fluorinated monoclinic ZrO2(-111) at a coverage of 18.0 F nm⁻², recoil ejection of F from the surface, outermost F held by 1 F-Zr bond to the surface, knocked at 25° to the outward normal with a random open azimuth, 8.559 eV recoil, single trajectory, 1.33 nm² slab cell, 0 K; r²SCAN molecular dynamics; kinetic energy of the F along the normal (at 6.96 fs): 5.42 eV; kinetic energy of the F along the normal (at 13.69 fs): 3.73 eV; kinetic energy of the F along the normal (at 22.81 fs): 2.38 eV; kinetic energy of the F along the normal (at 34.98 fs): 1.52 eV; kinetic energy of the F along the normal (at 48.66 fs): 1.17 eV
dimerized Si(100) (2×1) with a single Br chemisorbed on every dimer atom, one impact of a neutral 5 eV H atom, θi = 0°, b = 0.93 Å from Br at +2.1 Å and 0.70 Å from Si at 0 Å relative to the top, T_slab = 0 K, at max force on the projectile; RPBE on r²SCAN geometries (remark: not checked against measurements; one trajectory, not a mean); potential energy (relative to the slab at rest and the projectile far away): 4.45 eV
interstitial H near the interface of SiO2 on relaxed Si0.25Ge0.75(001), distance to interface 2 = 1.5 Å, in a-SiO2, CN(O) = 1 at q = +1, CN(Si) = 1 at q = -1; HSE (remark: one site in one model; shallow levels aren't counted; the H stays a proton, with its electrons on the stack's own atoms; its depth differs with its charge); stable charge with the Fermi level at the VBM of Si0.25Ge0.75: 1 e; stable charge with the Fermi level at the CBM of Si0.25Ge0.75: -1 e
HfZrO4 in Pc, La on Hf's site next to W on Hf's site, polar orthorhombic phase, Hf and Zr in alternate (001) planes, charge -1, spin 1, about C1 symmetry, nucleus: O with 1 W at 2.07 Å, 1 Hf at 2.14 Å and 1 Zr at 2.15 Å, 2.07 Å from the atom with the most spin; HSE; isotropic ¹⁷O hyperfine coupling a: 1.85 MHz; axial ¹⁷O hyperfine coupling b (A∥ = a + 2b): 2.05 MHz; net spin on the atom (in its Voronoi cell): 0.064 electrons; net s spin on the atom (in its PAW sphere): -0.001 electrons; net p spin on the atom (in its PAW sphere): 0.011 electrons
unsupported 6-cation-layer HfO2 (010) slab cleaved from the antipolar Pbca phase, indices based on a 10.0 × 5.2 × 5.0 Å unit cell, F substituted for 2 O per 50 Å² on each face, 2 F per O removed; one-shot HSE06 on r²SCAN+rVV10 orbitals and geometries (remark: this method missed its lab check; the k-mesh can miss a band edge); ionisation energy (from the bulk band edge, mean of both faces): 9.12 eV
α-quartz SiO2 in P3221, Ge on Si's site next to interstitial O, in its lowest form at each charge; HSE (remark: the supercell may bias an open shell's anisotropy; not checked against measurements); slope of the formation energy with tensile biaxial strain in the (001) plane (charge -1, Fermi level at the valence band top): -43 meV/%; slope of the formation energy with tensile strain under uniaxial stress along [100] (charge -1, Fermi level at the valence band top, minimum over orientations): -34 meV/%; slope of the formation energy with tensile strain under uniaxial stress along [100] (charge -1, Fermi level at the valence band top, maximum over orientations): -9 meV/%
InGaZnO4 in the amorphous phase, O atom (bonded to 3 In and 1 Zn; 3.96 Å from the defect) at interstitial H (charge +1; as a hydroxyl; nearest metals Ga at 2.6 Å, In at 2.7 Å, In at 2.7 Å, Ga at 3.0 Å and Zn at 3.4 Å); HSE06 on r²SCAN geometries (remark: such values missed their lab check; a learned potential made the glass; includes a lasting rearrangement of the glass; the sign means little, as η is near 1); quadrupole coupling C_Q of ¹⁷O: -2.50 MHz
bare Ni(111), surface Ni atom (bonded to 2 H and 9 Ni; 0.1 Å above the adsorbate-free surface's top heavy atom) beside the adsorbed product of the step H2 → H* + H* (H2 dissociates at a bond to H), coverage 1.20 per nm²; PBEsol ΔSCF on r²SCAN+rVV10 geometries (remark: its calibration, in a metal, may not carry over; the product may have lower forms; about the mean of a spin-split line); core-level Ni 2p3/2 binding energy (from the Fermi level, calibrated to one measured line): 852.06 eV
CF4 on the bare (10-10) surface of wurtzite ZnO, not dissociated, surface concentration 0.75E14 cm-2; r²SCAN+rVV10 (remark: not checked against measurements); adsorption energy (negative if bound): -0.34 eV
α-Al2O3 in R-3c, interstitial Ni, charge +1, spin 1/2, about Ci symmetry, nucleus: Al with 6 O at 1.84 to 2.01 Å and 1 Ni at 2.18 Å, 2.18 Å from the atom with the most spin, mean of 2 alike; PBEsol on HSE06 geometries (remark: the isotropic part lacks core polarization); isotropic ²⁷Al hyperfine coupling a: -15.2 MHz; axial ²⁷Al hyperfine coupling b (A∥ = a + 2b): 0.92 MHz
wurtzite InN in P63mc, Se replacing N; HSE06 + a hydrogenic model with r²SCAN's band mass (remark: an unsure finite-size correction; this method missed its lab check); transition level above valence band (+1/0): 0.68 eV; transition level below conduction band (+1/0): 0.00 eV
4H-SiC, Mg replacing Si next to Mg replacing Si, 4H polytype, charge 0, spin 2, on the hexagonal site of Si and the quasi-cubic site of Si, about C1 symmetry, nucleus: Si with 4 C at 1.84 to 1.88 Å, 3.89 Å from the atom with the most spin; r²SCAN on HSE06 geometries (remark: a state with opposed spins is lower; the ground state is unsure); net spin on the atom (in its Voronoi cell): 0.003 electrons
reconstructed amorphous Si3N4 containing F and NH, after substituting 3 F for each of 3.4 N per nm², removal of one surface atom as SiF4(g), 1.16 nm² surface cell; rev-vdW-DF2//r²SCAN+rVV10 (remark: not checked against measurements; a rebuilt layer, which a real surface needn't reach; an upper bound; one patch of a glass that a learned potential made); removal energy (at the easiest site found, with any ligands taken from the surface): 2.57 eV
IrAl (CsCl prototype), Σ5 (310)[001] symmetric tilt GB, Co on Al site, most open Al substitutional site, solute coverage 1/0.85 nm⁻²; r²SCAN (remark: not checked against measurements); segregation energy from a substitutional site in bulk IrAl (negative if bound): 0.22 eV
amorphous Ga-Zn oxide (Ga:Zn = 1:5), Zn atom (bonded to 4 O and 1 H; to 4 O without the defect; 1.76 Å from the defect) at interstitial H (charge -1; as H on metal; nearest metals Zn at 1.6 Å, Zn at 1.8 Å, Zn at 3.1 Å, Zn at 3.2 Å and Ga at 3.3 Å); HSE06 on r²SCAN geometries (remark: such values missed their lab check; a learned potential made the glass; usually not the lowest form at this charge); quadrupole coupling C_Q of ⁶⁷Zn: 20.1 MHz
Si-substituted BAs (F-43m, 1.56% Si occupancy on the B site, 5.7×10²⁰ cm⁻³), neutral dopants on a regular lattice, r2SCAN cell of the dopant-free crystal, SOC off; HSE06 on r²SCAN geometries (remark: this method missed its lab check); optical effective mass (undoped host with as many electrons in rigid bands): 0.325 m_e; unscreened plasma energy (undoped host with as many electrons in rigid bands): 1.56 eV
bare C54-TiSi2(001), surface Ti atom (bonded to 8 Si, and to C of the adsorbate; 0.1 Å below the adsorbate-free surface's top heavy atom; one of 2 alike) beside intact adsorbed CF, coverage 0.64 per nm²; r²SCAN ΔSCF on r²SCAN+rVV10 geometries (remark: its lab check passed, but had no case like this; the thin slab distorts; the surface is metastable, as it has a lower form; at best metastable, as a reacted form is lower); core-level Ti 2p3/2 binding-energy shift (relative to the substrate's own line): 0.43 eV; initial-state part of the Ti 2p3/2 shift (relative to the substrate's own line): 0.73 eV; final-state (screening) part of the Ti 2p3/2 shift (relative to the substrate's own line): -0.30 eV
sinoite (Si2N2O), Bi replacing Si, charge -2, spin 1/2, about C1 symmetry, nucleus: Bi with 1 O at 2.08 Å and 1 N at 2.24 Å, part of the defect and with the most spin; DD-PBE0 on HSE06 geometries (remark: this charge is never the stable one; the isotropic part lacks core polarization); isotropic ²⁰⁹Bi hyperfine coupling a: -1476 MHz; axial ²⁰⁹Bi hyperfine coupling b (A∥ = a + 2b): 802 MHz
volume diffusion of silver in rhodium; RPBE (remark: the same calculation in r2SCAN missed its lab check); energy of the substitutional Ag above the most stable state of Ag there: 0.00 eV; energy of the pair of substitutional Ag and a vacancy on Rh sites above the most stable state of Ag there: 1.50 eV
hexagonal La2O3 in P-3m1, Ni replacing La, charge -2, spin 1/2, about C1 symmetry, nucleus: La with 7 O at 2.37 to 2.74 Å and 1 Ni at 3.00 Å, 3.0 Å from the atom with the most spin; DD-PBE0 on HSE06 geometries (remark: hardly checked against measurements for such a metal; the isotropic part lacks core polarization); isotropic ¹³⁹La hyperfine coupling a: -5.97 MHz; axial ¹³⁹La hyperfine coupling b (A∥ = a + 2b): -0.68 MHz
dangling orbital on arsenic back-bonded to one In and two Ga atoms close to where Al2O3 meets the In0.5Ga0.5As(110) surface, 1.0 Å into the In0.5Ga0.5As from interface 1, the upper (110) face of In0.5Ga0.5As against Al2O3, total charge 0, reaction: among the atoms of As• + HCl, a step that breaks As-Ga, Al-O, Al-O, Al-O, Al-Cl and O-H and forms As-Cl, Ga-O, Al-O, Al-H, O-Al, Al-O and Al-H; LC-ωPBE + transition-state theory with a kT/h prefactor (remark: one path at one site in one model; a more direct path may be much lower; may include a change elsewhere in the stack; the reactants have a lower arrangement; not checked against measurements); log10 of the zero-point-corrected forward rate per second (at 125 °C): -26.8; log10 of the zero-point-corrected forward rate per second (at 400 °C): -10.4
interstitial H in a non-crystalline In-Ga-Zn mixed oxide (In:Ga:Zn = 1:1:4 by moles of metal), 156-atom supercell, sample 6, EF at the CBM, referenced to ½H2; DD-PBE0 (remark: a learned potential made the glass; not checked against measurements); formation energy at the most stable site (charge -1, as a hydroxyl beside two trapped electrons): 0.01 eV
adjacent Hf_Mo–O_S complex in free-standing monolayer 2H-MoS2; r²SCAN+rVV10 (remark: such values missed their lab check); transition level above valence band (-1/-2): 1.79 eV; transition level below conduction band (-1/-2): -0.02 eV; transition level relative to the vacuum level (-1/-2): -4.38 eV
AlSb in F-43m, S replacing Sb, in the q = +1 charge state; GGA-PBEsol; distance from S to Al (the 4 nearest Al): 2.53 Å; stretching force constant between S and Al (the 4 nearest Al): 1.4 eV/Å²
Al0.25Ga0.75N/Si3N4 heterostructure formed on the polar surfaces of Al0.25Ga0.75N, N atom (bonded to 2 Al at 1.83 to 2.02 Å and 2 Ga at 1.90 Å; 4.6 Å from the defect's centre; 1.3 Å into the Al0.25Ga0.75N from the interface at the N face (000-1) of Al0.25Ga0.75N) at an N vacancy (charge 0; spin moment 1 μB; 5.8 Å into the Al0.25Ga0.75N from the interface at the N face (000-1) of Al0.25Ga0.75N) in a stack; HSE (remark: one small model of the interface); intrinsic-atomic-orbital (IAO) charge of N (ground state): -1.01 e
ZrSi2 in Cmcm, freestanding [001]-oriented nanowire, 0.42 nm in diameter,, 3 atoms per unit cell, composition ZrSi2, T = 300 K, transport along the wire axis; PBEsol on rescaled r²SCAN geometries (remark: not checked against measurements; another spin state competes); ballistic conductance: 1.88 G₀; ballistic conductance per cross-sectional area: 1.08 ×10¹⁵ S/m²; ratio to the bulk's ballistic conductance per area: 2.86; ratio to the bulk's conductivity (at the same constant relaxation time): 1.77; share of the ballistic conductance in the majority spin channel: 73 %
TiSi2O6 glass, one Xe atom, static, min.-energy site, 1 cell, d(center–nearest atom) = 3.24 Å in pristine glass, min. contact d(Xe···O) = 3.39 Å; r²SCAN+rVV10 (remark: a learned potential made the glass; bonds of the glass change); harmonic wavenumber of the guest with the glass held still (highest mode): 70 cm-1; harmonic wavenumber of the guest with the glass held still (2nd highest mode): 50 cm-1; harmonic wavenumber of the guest with the glass held still (3rd highest mode): 30 cm-1
CH3 on CH3-precovered Ir(211) (precoverage 8.2 nm⁻²), surface cell area 1.09 nm²; rev-vdW-DF2 (remark: this method missed its lab check on clean surfaces); adsorption energy (negative if bound): -1.46 eV; change in adsorption energy from the clean surface (positive if weaker): 1.25 eV
gas-phase reaction Cu(NEt2) → Cu + NEt2; a collision-limit estimate on CCSD(T)//PBE0-D3(BJ) (remark: not checked against measurements; the program warned about an electronic state); log10 of an upper bound on the high-pressure rate constant in s⁻¹ (200 °C): -7.6; log10 of an upper bound on the high-pressure rate constant in s⁻¹ (300 °C): -3.5; log10 of an upper bound on the high-pressure rate constant in s⁻¹ (400 °C): -0.5
aqueous complex formation ([Ce(SO4)(H2O)7]^2+ + SO4^2- = [Ce(SO4)2(H2O)5] + 2 H2O), ligand, in any protonation state: sulfate; ωB97M-V/C-PCM//B3LYP-D4 with no outer waters (remark: the same calculation in ωB97M-V/SMD missed its lab check); log10 of the binding constant at 25 °C: 27.9
CH3Br adsorbed on W(110); r²SCAN+rVV10//rev-vdW-DF2 (remark: the same calculation in rev-vdW-DF2 missed its lab check on binding energies); harmonic free energy of adsorption at 10 Pa (200 °C): 0.11 eV; harmonic free energy of adsorption at 10 Pa (300 °C): 0.33 eV; harmonic free energy of adsorption at 10 Pa (400 °C): 0.55 eV
gas-phase reaction BBr3 + (CH3)3CNH2 → BBr2NHC(CH3)3 + HBr; transition-state theory with Eckart tunneling on PBE0-D3(BJ)//ωB97X-D3(BJ) (remark: the same calculation in ωB97M-V missed its lab check on rates; overstated, as the saddle lies below the reactants); log10 of the rate constant in cm³ molecule⁻¹ s⁻¹ (100 °C, high-pressure limit): -11.9; log10 of the rate constant in cm³ molecule⁻¹ s⁻¹ (200 °C, high-pressure limit): -12.6; log10 of the rate constant in cm³ molecule⁻¹ s⁻¹ (300 °C, high-pressure limit): -13.1; log10 of the rate constant in cm³ molecule⁻¹ s⁻¹ (400 °C, high-pressure limit): -13.4